{"compound": "amorphous SiO₂ surface bearing 4.1 OH groups per nm²", "system": "MoO2Cl2 adsorbed on a full inhibitor layer of (dimethylamino)dimethyl(3,3,3-trifluoropropyl)silane (bound by SiMe2(C2H4CF3)(NMe2) + H* → SiC5H10F3* + C2H7N; 2.1 per nm²), surface cell area 1.45 nm²", "method": "transition-state theory on HSE06-D3(BJ)//r²SCAN+rVV10", "remark": "not checked against measurements; one patch of a glass that a learned potential made; the slab has a lower form; with estimated vibrations", "log10 of the rate coefficient for molecular desorption in s⁻¹ at 250 °C": 12.5}
{"compound": "amorphous HfO₂ surface bearing 6.7 OH groups per nm²", "system": "reaction O-H* + CoCp2 → O-Co(C5H5)* + CpH (CoCp2 = bis(cyclopentadienyl)cobalt), surface cell area 1.19 nm²", "method": "r²SCAN+rVV10", "remark": "not checked against measurements; one patch of a glass that a learned potential made", "ΔE_rxn (separated reactants → adsorbed products) [eV]": -0.48}
{"compound": "bare Cu(111)", "system": "reaction Cu(hfac)2 → Cu(hfac)* + hfac* (Cu(hfac)2 = bis(hexafluoroacetylacetonato)copper) at a full inhibitor layer of butanethiol (bound by BuSH → C4H9S* + ½ H2; 6.1 per nm²), 1.48 nm² cell", "method": "rev-vdW-DF2//r²SCAN+rVV10", "remark": "not checked against measurements; a surface atom is drawn up, over an unknown barrier; from a constrained structure, not a true saddle", "saddle-point energy relative to the isolated reactants [eV]": 1.15, "transition-state energy relative to the adsorbed state [eV]": 2.22, "ΔE‡ shift of the TS level by the inhibitor (inhibited − uninhibited, best site on each) [eV]": 2.48}
{"compound": "TiN (100), bare", "system": "reaction [C6H6N]* + ZrCl4 → Cl* + [C6H6N]ZrCl3 at a full inhibitor layer of aniline (bound by aniline → C6H6N* + ½ H2; 4.5 per nm²), cell footprint 1.78 nm², gas pressure set to 10 Pa", "method": "transition-state theory on rev-vdW-DF2//r²SCAN+rVV10", "remark": "not checked against measurements; from a constrained structure, not a true saddle; in the adsorbed product the ligand only bridges to the surface; the constraint may raise the top; with estimated vibrations", "log10(net TOF / s⁻¹) at 150 °C, without competing reactions": -17.9, "log10(net TOF / s⁻¹) at 250 °C, without competing reactions": -14.8, "log10(net TOF / s⁻¹) at 350 °C, without competing reactions": -12.6}
{"compound": "amorphous Si3N4 with 4.3 NH2 and 4.3 NH per nm²", "system": "reaction [C9H21NO3Si]H* + Hf(NMe2)4 → [C9H21NO3Si]Hf(NMe2)3* + HNMe2 (Hf(NMe2)4 = tetrakis(dimethylamido)hafnium) at a full inhibitor layer of (3-aminopropyl)triethoxysilane (bound by APTES → SiC9H22NO3* + H*; 1.7 per nm²), 1.16 nm² cell, gas at 10 Pa", "method": "transition-state theory on HSE06-D3(BJ)//r²SCAN+rVV10", "remark": "not checked against measurements; an unconfirmed saddle; its edge-sharing tetrahedra may be unusually reactive; one patch of a glass that a learned potential made; the reference layer relaxed to a lower form; the slab has a lower form; with estimated vibrations", "Arrhenius activation energy for reaction from the adsorbed state (250 °C) [eV]": 0.73, "log10(k/s⁻¹) from the adsorbed state at 250 °C": 6.0, "log10 of the rate constant of the reverse reaction in s⁻¹ at 250 °C": 9.0, "log10 of the reactive sticking coefficient at 250 °C": -11.0}
{"compound": "clean (110) facet of Mo", "system": "reaction MoF6 → MoF5* + F* at a full inhibitor layer of butanal (bound by butanal → C4H7O* + ½ H2; 5.9 per nm²), cell footprint 1.54 nm², gas pressure set to 10 Pa", "method": "transition-state theory on rev-vdW-DF2//r²SCAN+rVV10", "remark": "not checked against measurements; each molecule is taken to wait as the bound ion; from a constrained structure, not a true saddle; the inhibitors move aside, over an unknown barrier; the top may be a constrained point on the way into the layer; with estimated vibrations", "log10 of the rate constant of the reverse reaction in s⁻¹ at 400 °C": 5.5}
{"compound": "clean (0001) facet of Ru", "system": "bis(1-dimethylamino-2-propoxo)copper adsorbed, cell footprint 1.57 nm², gas pressure set to 10 Pa", "method": "transition-state theory on rev-vdW-DF2//r²SCAN+rVV10", "remark": "this method missed its lab check on desorption; the adsorbed molecule has a nearly broken bond", "log10 of the equilibrium fractional coverage by the intact molecule at 250 °C, ignoring reactions": 0.0}
{"compound": "bare W(110)", "system": "reaction C4H11O3Si* + H2 → Si(nBu)(OH)3 + H* at a full inhibitor layer of butyltrihydroxysilane (bound by Si(nBu)(OH)3 → SiC4H11O3* + ½ H2; 5.4 per nm²), 1.48 nm² cell, gas at 10 Pa", "method": "transition-state theory on optB88-vdW//r²SCAN+rVV10", "remark": "r2SCAN+rVV10 missed its lab check on layers' densities and losses; may be too slow, as its settled product isn't used", "Ea for desorption of the gaseous product (Arrhenius, 250 °C) [eV]": 1.33, "log10 of the desorption rate constant of the gaseous product in s⁻¹ at 250 °C": 9.5}
{"compound": "amorphous WO3 with 4.1 OH per nm² (a model of tungsten's native oxide)", "system": "tricarbonyl(trimethylenemethane)ruthenium adsorbed on a full inhibitor layer of 3-hexyne (bound by hexyne + H* → C6H11*; 2.7 per nm²), less one molecule per cell,, 1.46 nm² cell, gas at 10 Pa", "method": "transition-state theory on rev-vdW-DF2//r²SCAN+rVV10", "remark": "not checked against measurements; one patch of a glass that a learned potential made; with estimated vibrations", "log10 of the equilibrium fractional coverage by the intact molecule at 250 °C, ignoring reactions": -8.8}
{"compound": "bare NiSi(010), in the setting Pnma, whose b is the shortest axis", "system": "reaction Ru(EtCp)2 → Ru(EtCp)* + EtCp* (Ru(EtCp)2 = bis(ethylcyclopentadienyl)ruthenium), 1.13 nm² cell, gas at 10 Pa", "method": "transition-state theory on optB88-vdW//r²SCAN+rVV10", "remark": "r2SCAN+rVV10 missed its lab check on sticking probabilities; a higher saddle may lie on the way; crowded by its periodic images; the slab has a lower form", "log10 of the rate constant of the reverse reaction in s⁻¹ at 250 °C": 0.5, "log10 of the reactive sticking coefficient at 250 °C": 0.0}